According to DFT-PBE, Ge2N2O (Cc) has a Ge-site bond distance averaged over the first neighbor shell of 1.999 Å.